DFT results

Q: What does r2SCAN meta-GGA give for Te_P at the P core of the Lomer edge dislocation in GaP (gallium phosphide) in F-43m, #216 (Burgers vector 1/2⟨110⟩, line along ⟨110⟩, glide plane (001), core structure: 5/7 ring, one defect per 15.4 Å of line) (remark: not checked against measurements; includes the potential of a charged line, which depends on the cell; the crystal between the cell's cores is strongly sheared)?
A: The charge transition level ε(+1/-1) at the dislocation core, relative to the bulk VBM is 1.01 eV.

Q: What does RPBE on r2SCAN geometries give for vacancy-mediated migration of rhenium in OsAl in Pm-3m, #221 (substitutional on the Al site, paired with V_Al) (remark: not checked against measurements; in the lowest pair an atom of Os has filled the Al vacancy and left its own site empty)?
A: The binding energy of the solute–vacancy pair (positive values mean binding) is 0.36 eV.

Task: estimate the HISS result for a vacant O site near the amorphous Al2O3/monolayer WSe2 interface (within a-Al2O3, 2.5 Å beyond interface 2, first shell of 3 Al) (remark: one site in one model; not converged with the cell's size; a lower structure may be missing; the same calculation in HSE06 missed its lab check).
Answer: U_eff (q = +1) -1.01 eV

Task: estimate the ωB97M-V with measured sublimation enthalpies result for the reaction WH2Cp2(g) + 10 H2O2(g) → W(s) + 10 CO2(g) + 16 H2(g) (remark: this method missed its lab check).
Answer: ΔH_rxn(298 K) -28.94 eV

Task: estimate the r2SCAN+rVV10 result for the band of the Si-O stretch of OH bonded to Si (2 modes per cell) at the reacting site before the step O-Ru(C5H5)* + H2O + H2O → O-Ru(OH)* + CpH + H2O (earlier: RuCp2 binds at O-H and loses Cp as CpH) on α-cristobalite SiO2(101) with 4.9 single silanols per nm² (1.6 nm² cell) (remark: such values missed their lab check in r2SCAN+rVV10).
Answer: intensity-weighted harmonic frequency ΣI_iω_i/ΣI_i 919 cm⁻¹ and harmonic vibrational frequency upon H-to-D isotopic substitution 923 cm⁻¹

Task: estimate the r2SCAN+rVV10 result for the NbN/o-Hf0.5Zr0.5O2/NbN stack in short circuit ((001)-oriented Pca2_1 film, Nb-terminated (111) electrodes) (8 cation planes thick, ordered alloy, rock-salt NbN strained to fit the film, abrupt single-domain model, polarization counted from cubic fluorite, polarized from bottom to top, with one O moved from the film's outermost layer into the electrode at the bottom interface, one per 79 Å², neutral cell, planes counted from the interface that the polarization points away from) (remark: not checked against measurements; an electrode reconstructed; the defect may be spread over several sites).
Answer: mean QTAIM charge of the cations in cation plane 7 2.64 e and mean QTAIM charge of the cations in cation plane 8 2.13 e

Task: estimate the rev-vdW-DF2 result for an ordered monolayer of the carboxylic acid C12H24O2 (R-COOH → RCOO* + ½ H2, R = undecyl) on clean RuAl(110) surface (remark: this kind of calculation missed its lab check; r2SCAN+rVV10's magnetism here may be an artefact).
Answer: energetically most favorable coverage on a per-molecule basis (out of 3.19, 3.99 and 5.32) 5.32 molecules/nm²

Q: What does RPBE give for the TaC(100)-supported Nb_4 cluster (bare support) (unreacted with the surface) (remark: the same calculation in r2SCAN+rVV10 missed its lab check)?
A: The energy of the heaped or upright form relative to the flat-lying form is 2.91 eV.